DFT results

r2SCAN+rVV10 gives the (0001) facet of bismuth tin telluride (BiSnTe3) (space group P-31m) a valence band maximum below the vacuum level of 5.14 eV.

HSEsol gives (NO2)Zr2(PO4)F6 (space group I41md) a calculated bandgap of 4.38 eV.

r2SCAN meta-GGA predicts that Ca3N2 (space group I4/m) has a bulk modulus K of 26 GPa.

r2SCAN+rVV10 predicts that gallium molybdenum telluride (GaMoTe2) (space group P1) has a magnetic moment per atom of 0.00 μ_B/atom.

r2SCAN meta-GGA gives titanium tin oxide (TiSn2O4) (space group C2/m) a heat of formation of -2.13 eV atom⁻¹.

r2SCAN meta-GGA predicts that yttrium zinc ruthenium oxide (Y2ZnRuO6) (space group Pbcm) has a mean atomic volume of 12.2 A^3/atom.

r2SCAN+rVV10 gives cobalt titanium sulfide (Co3TiS5) (space group Cm) a mean atomic volume of 17.8 A^3/atom.

r2SCAN+rVV10 gives TlInAs2 (space group Cmmm) a magnetic moment per atom of 0.00 μ_B/atom.